La2IrGa (Amm2) / r2SCAN meta-GGA / computed E_gap: 0.0 eV
Lu(SeO3)F(010) slab (P21/m) / r2SCAN meta-GGA / surface energy per unit area: 0.5 J/m²
TiP-type HfAs, helium at an interstitial site (He_i) / r2SCAN meta-GGA / change in total cell magnetisation on addition of one helium atom: 0.00 μB
YBiFe6(BO3)8 (P2) / r2SCAN+U / net spin moment: 0.0 Bohr magnetons per atom
Y4C7 (P21/c) / r2SCANh / computed E_gap: 1.3 eV
PbZn2GeN4 (Pmn21) / r2SCAN meta-GGA / compression modulus: 154 GPa
Ba16Te7SO40 (P-1) / r2SCANh / computed E_gap: 3.8 eV
ScNi4Al (Cmmm) / r2SCAN meta-GGA / atomic volume: 13 A^3/atom